First-principles data

rock-salt ZnO (Fm-3m), (001) surface, 8.5 Å film
functional: GGA-PBE
remark: doubtful: it includes the strain energy of another functional's geometry
E_surf: 0.49 J/m^2

ordered In0.5Ga0.5S (P-3m1), two-dimensional crystal, 1 layer
functional: PBE+D3
remark: doubtful
conduction band minimum below the vacuum level: 4.15 eV